First-principles data

interstitial O near the interface of amorphous ZrO2 on amorphous Al2O3 (5.3 Å into the amorphous ZrO2 from interface 1, bonded to 3 Zr at charge +2, bonded to 3 Zr at charge -2) was studied in HISS (remark: one site in one model; not converged with the cell's size; its depth differs with its charge; the same calculation in HSE06 missed its lab check), where its Et − Ev (0/-2), a-ZrO2 equals 2.61 eV. O interstitial near the amorphous ZrO2/amorphous SiO2 interface (depth of 0.8 Å in amorphous ZrO2 from interface 1, 2 O neighbor(s) in charge state +2, 3 Zr neighbor(s) in charge state -2) was studied in TASK (remark: one site in one model; a metastable level in HSE06; the defect moves or rebonds away from this site; its depth differs with its charge; the same calculation in HSE06 missed its lab check), where its Et − Ev (+1/0), a-ZrO2 equals 0.43 eV.